Ti(N(CH3)2)2(HCl)(NH) adsorbed on N/Ti-terminated TiN(100) by rev-vdW-DF2 => nearest-neighbour Ti_ads–N_surf distance 1.99 angstrom, d_min(Ti_ads-Ti_surf) 2.78 angstrom, nearest-neighbour N_ads–Ti_surf distance 2.06 angstrom, longest intra-adsorbate Ti-N bond length 2.12 angstrom, longest intra-adsorbate C-N bond length 1.47 angstrom, Ti–Cl bond length in the adsorbate 2.81 angstrom